Computed values

NaH3Se2O6 [P21/c] was studied in r²SCAN0, where its E$_{form}$ equals -1.06 eV atom⁻¹. Measurements on it find a formation enthalpy of -1.1372 eV/atom (single crystal, 298.15 K, solution/reaction calorimetry).

RuB2-type osmium diboride was studied in r²SCAN0, where its E$_{form}$ equals -0.31 eV atom⁻¹.

Cr2O3 [R-3c] was studied in LDA (remark: without LO-TO splitting), where its highest phonon wavenumber at q = 0 (without LO–TO splitting) equals 680 cm⁻¹.

pyrite-type silicon diphosphide was studied in r²SCAN, where its cohesive energy per atom equals 3.96 eV atom⁻¹.